DFT results

SrPbP (P4/nmm), at 3 GPa by r2SCAN+SOC -> volume 28.3 Å³/atom
Ta3NbW4 (Cmmm) by PET-MAD-S 1.6 (machine-learned potential) -> volume 16.9 Å³/atom
orthorhombic PbZn3SSe3 (#25) by LDA -> volume 23.9 Å³/atom
monoclinic CuBr3 (#12) by LDA -> volume 23.3 Å³/atom
Sb4Se3 (Pnma) by rVV10 -> volume 32.8 Å³/atom
LiZn2GaAl (I-4m2) by AM05 -> volume 17.2 Å³/atom
Li2HfCl6 (R-3) by r2SCAN+D3(BJ) -> volume 22.2 Å³/atom
In2Ga2Al3As7 (R3m) by PET-OMat-S (machine-learned potential) -> volume 25.3 Å³/atom
orthorhombic Ta2Co2Ir3Rh (#69) by r2SCAN -> volume 13.8 Å³/atom
BaTiTa2O8 (P-3m1) by PET-OMAD-S (machine-learned potential) -> volume 16.8 Å³/atom
InGa4N2As3 (R3m), at 6 GPa by r2SCAN -> volume 17.8 Å³/atom
monoclinic MnAu4 (#12) by r2SCAN (remark: not the ground state) -> volume 17.1 Å³/atom
orthorhombic NiAuIn (#74), +2% uniaxial deformation along [010] by r2SCAN -> volume 18.4 Å³/atom
tetragonal AgNbMoAl (#99) by AM05 -> volume 16.6 Å³/atom
rhombohedral BaCu2In (#166) by r2SCAN -> volume 25.2 Å³/atom
orthorhombic In4GaAsSb4 (#44), -1.2% isotropic strain within the (001) plane by LDA -> volume 30.9 Å³/atom
tetragonal BaSr2SnN (#123) by MACE-MPA-0 (machine-learned potential) -> volume 31.9 Å³/atom
rhombohedral W2Si3C5 (#160) by PBEsol -> volume 11.2 Å³/atom
orthorhombic CrAu5 (#65) by HSE06 -> volume 17.3 Å³/atom
Be2Zn3CdSeS3Te2 (P1) by HSE06 -> volume 21.9 Å³/atom
SnSiGe2 (P3m1) by SG4 -> volume 24.6 Å³/atom
orthorhombic K2TlPO4 (#44) by r2SCAN+D3(BJ)-ATM -> volume 16.9 Å³/atom
CdHg5Se2Te4 (Cm), at 2 GPa by MACE-MPA-0 (machine-learned potential) -> volume 33.2 Å³/atom
TiNi2 (Fd-3m), -1.6% uniaxial strain along [001] by r2SCAN -> volume 12.2 Å³/atom